orthorhombic RuSb [Pnma, orthorhombic], (100) top surface, current in that plane and perpendicular to [010], single crystal with fully diffuse surfaces by r2SCAN + a Boltzmann size-effect model (remark: not checked against measurements; its bulk resistivity comes from a calculation that missed its lab check) => resistivity of a 5 nm wide square wire at 295 K 102 μΩ·cm, resistivity of a 10 nm wide square wire at 295 K 85.9 μΩ·cm, resistivity of a 20 nm wide square wire at 295 K 78.5 μΩ·cm
monoclinic HfO2 [P21/c, monoclinic], Se replacing O, in its lowest form at each charge by HSE06 hybrid DFT (remark: the supercell may bias an open shell's anisotropy; not checked against measurements) => sensitivity of the defect formation energy to biaxial tensile strain in the (001) plane, charge state -1, electron chemical potential at the VBM -382 meV/%, rate of change of formation energy with axial tensile strain, stress applied along [100] only, charge -1, electron chemical potential at the valence band maximum -87 meV/%
ZrO2 in the tetragonal P42/nmc phase, clamped to the polar phase's (001) plane at -1% biaxial strain, in its own lowest orientation by RPA@r2SCAN on r2SCAN+rVV10 geometries (remark: the same calculation in r2SCAN+rVV10 missed its lab check) => energy relative to the polar orthorhombic Pca2_1 film 25.8 meV per formula unit
ZrO2 (polar orthorhombic Pca2₁) doped with Ca on 3.12% of the cation sublattice and charge-balanced by vacancies on 1.56% of O sites, clamped to the polar phase's (111) plane at +3% biaxial strain, in its own lowest orientation, one quasi-random Zr31CaO63 cell by DFT (PBEsol) (remark: not checked against measurements) => energy relative to the polar orthorhombic Pca2_1 film 0.0 meV per formula unit
antipolar orthorhombic (Pbca) ZrO2 with La on 12.5% of the cation sites and compensating vacancies on 3.12% of the O sites, with the dopants filling adjacent cation planes in turn, normal to the polar phase's b axis, stress-free, Zr28La4O62 cell by DFT-LDA (remark: not checked against measurements) => computed energy gap (counting any defect levels) 3.33 eV
Ru(CH3)(CO)2* → Ru(CH3)(CO)* + CO* on Ru(0001) by r2SCAN+rVV10//rev-vdW-DF2 (remark: the same calculation in rev-vdW-DF2 missed its lab check) => activation barrier relative to the adsorbed reactant 0.29 eV
wurtzite-structure AlN with 6.25% cation-site occupancy by hafnium and 2.08% charge-compensating metal-site vacancies, (0001) film at -3% biaxial strain, one quasi-random Al44Hf3N48 cell, single domain by r2SCAN meta-GGA (remark: the same calculation in r2SCAN+rVV10 missed its lab check) => piezoelectric charge constant d33,f of a clamped film, perpendicular to the film plane 2.54 pm/V
excess K atom in non-crystalline Al3O3N, charge +1, Fermi level at mid-gap, mean over cells' lowest sites by PBEsol on r2SCAN geometries (remark: not checked against measurements; a learned potential made the glass; the glass settled further in some cells) => solution energy with respect to elemental bulk K -0.23 eV, solution energy with a gas-phase K atom as reference -1.16 eV
1H-MoTe2 monolayer, free-standing, with one top-side Te point vacancy and one Rh atom by HSE06+rVV10 on r2SCAN+rVV10 geometries (remark: the same calculation in r2SCAN+rVV10 missed its lab check) => maximum binding energy over all sites, relative to the free atom (positive = bound) 4.98 eV, transition-state energy for penetration relative to the free atom -2.19 eV, energy of the lowest-energy site referenced to the adatom on the pristine sheet -2.18 eV, energy relative to an adatom on the pristine sheet at the transition state for passing through 0.61 eV
cubic Cu [Fm-3m, cubic], pair of substitutional ruthenium (replacing copper) and interstitial nitrogen atoms, 108-site supercell by RPBE on rescaled r2SCAN geometries (remark: not checked against measurements) => binding energy E_b in the most energetically favorable arrangement identified (positive values indicate attraction) 0.648 eV
the gas-phase dissociative electron attachment e⁻ + ScHEt2 → ScHEt + C2H5⁻ by CCSD(T)//ωB97X-D3(BJ) (remark: not checked against measurements) => 0 K thermochemical threshold energy 3.25 eV
the reaction Si2H6* → 2 SiH3* on Ir(111) precovered with 7.8 Si per nm², 1.03 nm² cell by rev-vdW-DF2 (remark: this method missed its lab check on clean surfaces' barriers) => activation barrier relative to the adsorbed reactant 0.72 eV, activation energy of the reverse reaction from the separately adsorbed products 2.00 eV, saddle-point energy with respect to the gaseous reactant 0.37 eV
nitrogen-doped t-Hf0.5Zr0.5O2 (P42/nmc), anion-site dopant fraction 6.25%, compensating oxygen-vacancy fraction 3.12% of O sites, stress-free, one quasi-random Hf16Zr16O58N4 cell by r2SCAN meta-GGA (remark: not checked against measurements) => computed energy gap (counting any defect levels) 3.99 eV
V_O defect in amorphous In-Ga oxide, In/Ga = 1/1, 180-atom sample no. 2 by HSE06 (relaxed in HSE06) (remark: a learned potential made the glass; not checked against measurements; the RPA puts such levels lower in energy; corrected for the glass's own relaxation) => +2/0 transition level depth below the conduction band edge, from the global-minimum site of each charge state -0.15 eV
Cu2O(100) with 5.6 bridging OH per 100 Å² (model for the native oxide on copper), reaction [C2H5O]* + Hf(NMe2)4 → NMe2* + [C2H5O]Hf(NMe2)3 (Hf(NMe2)4 = tetrakis(dimethylamido)hafnium) at a full inhibitor layer of ethanol (bound by EtOH + OH* → C2H5O* + H2O; 5.6 per nm²), less one molecule per cell,, 1.43 nm² cell, gas at 10 Pa by transition-state theory on optB88-vdW//r2SCAN+rVV10 (remark: not checked against measurements; from a constrained structure, not a true saddle; with estimated vibrations) => log10 of the forward rate constant from the adsorbed state (s⁻¹) at 250 °C -16.9
free-standing fluorite (Fm-3m) CeO2(110) slab with 7 cation layers, bare by one-shot HSE06 on r2SCAN+rVV10 orbitals and geometries (remark: not checked against measurements; one-shot gaps come out too wide in this compound; the k-mesh can miss a band edge) => electron affinity E_vac − E_C (bulk E_C, avg. of both faces) 1.60 eV
gas-phase dissociation toluene → CH2Ph + H by PBE0-D3(BJ)//ωB97X-D3(BJ) (remark: not checked against measurements) => bond dissociation energy at 0 K 3.67 eV
Si3≡Si• dangling bond near the HfO2/Si(001) interface, 0.7 Å into the Si from interface 2, the lower (001) face of Si against HfO2, total charge 0, reaction: Si• + H2 → Si-H + H by HISS (remark: one path at one site in one model; the bonds that change differ from those named; the released atom ends up bonded, not free; the same calculation in HSE06 missed its lab check) => ΔE‡ (forward) 0.86 eV, reverse reaction barrier 0.89 eV, energy change of the reaction (products minus reactants) -0.03 eV
C [Fd-3m, cubic], ordered N-for-C substitution (1 per 16 C sites), neutral C15N cell of symmetry R3m, in shear on (111) along [11-2], other stresses relaxed by r2SCAN meta-GGA (remark: the cell distorts with no load, and only one orientation of that was followed) => length of the most stretched C–N bond at 8.8% shear strain 1.528 Å, length of the most stretched C–N bond at 9.6% shear strain 1.570 Å
thermal ALD of Ni2Si on Ni-terminated δ-Ni2Si(100) (axes b < a < c) from Ni(CH2CHCH2)2, then SiH2Cl2, doses: 10 Pa for 2 s then 100 Pa for 10 s, with 5 s purges by a mean-field microkinetic model on RPBE//rev-vdW-DF2 (worse than guessing on published processes) (remark: this model missed its lab check; growth from the precursor alone may be false; the precursor already loosens a ligand as it lands; the model has no sink for the precursor's carbon, so any that stays limits growth; some by-products' volatility is assumed; unlimited, CVD-like growth from an endless supply of gas, with solid C favoured) => net per-cycle Ni growth at 300 °C 120000 atoms/nm², net per-cycle Si growth at 300 °C 60000 atoms/nm², net per-cycle Ni growth at 400 °C 160000 atoms/nm², net per-cycle Si growth at 400 °C 82000 atoms/nm²
bare Mo(110), reaction SiH3(NiPr2) → SiH3* + NiPr2* (dissociative adsorption), 1.12 nm² cell by r2SCAN+rVV10 => d(Si–N) at the TS (bond cleaved) 2.53 Å, lower bound on the imaginary frequency of the transition state 144 cm^-1
a-In–Ga–Zn–O with cation ratio In:Ga:Zn = 4:2:3, In atom (bonded to 5 O; 2.88 Å from the defect) at an O vacancy holding one H (charge -1; as H on metal; the missing O was bonded to 1 In, 1 Ga and 1 Zn; nearest metals Ga at 1.4 Å, In at 1.8 Å, Zn at 2.2 Å, In at 3.2 Å and Zn at 3.3 Å) by r2SCAN meta-GGA (remark: not checked against measurements; a learned potential made the glass; it may ionize in a larger cell; metals trap two of the electrons, and in HSE06 such forms are almost never as stable as charge +1; without the cell's charged background, about 0.2 eV higher per unit of positive charge; with the core hole its sign may differ) => ΔE_B(In 1s, initial state) with respect to the pristine-film In average 0.08 eV, initial-state contribution to the In 1s binding energy shift, referenced to the same atom with no defect present -0.17 eV
AlN [P63mc], recoiling N atom, wurtzite structure, bonded to 4 Al, 192-atom cell at 0 K, kicked about 3° off [0001], 69° from pointing at a bonded neighbour, on a line that passes 0.2 Å from the Al atom 3.1 Å ahead, one trajectory after a recoil of 74 eV by PBEsol on r2SCAN geometries (remark: not checked against measurements) => stored defect energy after relaxation 8.81 eV
theta-Al2O3, O vacancy, charge -1, spin 1/2, on the O site with 3 Al at a mean 1.79 Å, about Cs symmetry, nucleus: Al with 3 O at 1.81 to 1.88 Å and 1 Al at 2.46 Å, 3.04 Å from the atom with the most spin, mean of 2 alike by DD-PBE0 on HSE06 geometries => ²⁷Al quadrupolar coupling constant -13.2 MHz, site spin magnetisation (Voronoi-cell integration) 0.191 electrons